Calculated properties

- ordered In$_{0.5}$Ga$_{0.5}$Te [P$\bar{6}$m2, No. 187], neutral point defect In$_{Te}$ (next to 3 Ga), calculated in a cell of 32 atoms: PBE+D3(BJ) average outward displacement of the defect's nearest neighbors -0.101 angstrom, maximum host-atom displacement 0.153 angstrom